Hf2Zr2TiN5 (space group R3m), Sn substituting for Hf (site 2 of 2), 1 in 8; r2SCAN; density of states within about 0.4 eV of the Fermi level 0.331 states/eV per atom
Co4NiSi10 (space group C2/m), Ga substituting for Si (site 4 of 5), 1 in 30; PBE; density of states within about 0.4 eV of the Fermi level 0.311 states/eV per atom
orthorhombic SrPd₃Pt₂ (space group No. 65); r²SCAN+rVV10; density of states within about 0.4 eV of the Fermi level 0.702 states/eV per atom
orthorhombic CoNi₂S₄ (space group No. 70); PBEsol; density of states within about 0.4 eV of the Fermi level 0.510 states/eV per atom
trigonal Sn₃SiGeC₃ (space group No. 156); PBEsol; density of states within about 0.4 eV of the Fermi level 0.205 states/eV per atom
monoclinic Ge₃Si₂C (space group No. 8), neutral Si vacancy (next to 2 C), 36-atom simulation cell; GFN1-xTB (tight binding); density of states within about 0.4 eV of the Fermi level 0.235 states/eV per atom
tetragonal PrYH₆ (space group No. 123); PBEsol+U (remark: doubtful); density of states within about 0.4 eV of the Fermi level 0.354 states/eV per atom; spin polarisation near the Fermi level 87.35 %
tetragonal CuO (space group No. 131), N on the O site, 1/16 substitution; PBE+U; density of states within about 0.4 eV of the Fermi level 0.488 states/eV per atom
orthorhombic NbMo₃Se₈ (space group No. 25); rev-vdW-DF2 (remark: doubtful); density of states within about 0.4 eV of the Fermi level 0.289 states/eV per atom
tetragonal TaSiC₂ (space group No. 115); PBE; density of states within about 0.4 eV of the Fermi level 0.513 states/eV per atom
orthorhombic Ni₂Ge (space group No. 62); rVV10; density of states within about 0.4 eV of the Fermi level 0.493 states/eV per atom
orthorhombic ordered W₀.₅Mo₀.₅N (space group No. 25), neutral Mo vacancy, 32-atom simulation cell; PBE; density of states within about 0.4 eV of the Fermi level 0.462 states/eV per atom